A (1-21) slab of Se5S (#1) was studied in r2SCAN+rVV10, where its surface energy σ equals 0.24 J m⁻².
A (0001) slab of Al8Ni7Sr (#160) (spin-paired calculation) was studied in r²SCAN, where its surface energy σ equals 0.85 J m⁻².
Within r2SCAN+rVV10, a (13-1) slab of V3Si5As (#5) is found to have a surface energy σ of 2.00 J m⁻².
Within r2SCAN+rVV10, a (11-22) slab of Al2ScAsTe3 (#156) is found to have a surface energy σ of 0.69 J m⁻².
A (100) slab of CdMg3S4 (#31) was studied in r2SCAN+rVV10, where its surface energy σ equals 0.70 J m⁻².
Within r2SCAN+rVV10, a (31-1) slab of AgVO4H2 (#15) (remark: perhaps lowered by a distortion) is found to have a surface energy σ of 0.38 J m⁻².
The (10-13) surface of Ta2Ru4SnGe (P-3m1) was studied in r²SCAN, where its surface energy σ equals 1.81 J m⁻².
The (112) surface of FeGa5 (I4/mcm) was studied in r²SCAN, where its surface energy σ equals 0.94 J m⁻².
Within r2SCAN+U, a (111) slab of Ba3HgMn4S8O32 (#1) is found to have a surface energy σ of 0.46 J m⁻².
A (101) slab of La3CSb (#62) was studied in r²SCAN, where its surface energy σ equals 0.79 J m⁻².
Within r2SCAN+rVV10, a (01-15) slab of GaInTe2 (#160) (remark: may be polar) is found to have a surface energy σ of 0.51 J m⁻².
The (100) surface of Zn3BeTe4 (P-43m) was studied in r²SCAN, where its surface energy σ equals 0.50 J m⁻².